First-principles data

At the r2SCAN meta-GGA level, the (110) surface of Rb16Hg7TiF32 (P4/mmm) (remark: perhaps lowered by a distortion) shows an E_surf of 0.24 J/m^2.
At the HSE06+D3 level, tetragonal ordered Ga0.5Al0.5Sb (P-4m2) shows a calculated band gap of 1.17 eV.
According to r2SCAN+U, scaled to measurement, orthorhombic Mg4TeSe2S (Pmn2_1) (ion: Mn2+, site: Mg) has an Eem(Mn²⁺) from r²SCAN+U of 2.297 eV.
At the RPBE level, rhombohedral MgTi3Ni4(0001) (R-3m) shows a RPBE-calculated nitrogen adsorption energy ΔE_N* of -1.39 eV.
According to r2SCAN meta-GGA, CaSiH (R-3m) has a D_calc of 2.15 g/cm³, an E_hull (compound itself excluded from the hull) of 24 meV per atom, an atomization energy per atom of 3.56 eV atom⁻¹ and a DOS at EF of 0.13 per eV per atom.
According to r2SCAN, with a whole hole, monoclinic Sc5TiN6 (C2/m) (element: N, hole: whole) has an energy of the first inflection in the nitrogen K-edge XANES in the full core-hole (FCH) approximation of 396.5 eV, a position of the lowest-energy peak in the nitrogen K-edge X-ray absorption spectrum calculated with a full 1s core hole of 399.3 eV, an absorption cross-section at the first N K-edge peak with a full core hole of 1.413 Mb and an energy of the strongest N K-edge peak (full core hole) of 399.3 eV.
According to r2SCAN meta-GGA, trigonal Ba3CaSn2O6(01-12) (P-3m1) has an E_surf of 0.76 J/m^2.
According to band alignment in G0W0 (on r2SCAN's bands), tetragonal In2GeTe(110) (I-42d) has an E_vac − E_VBM (G0W0, lowest-energy surface) of 5.31 eV and a G0W0 electron affinity of 4.87 eV.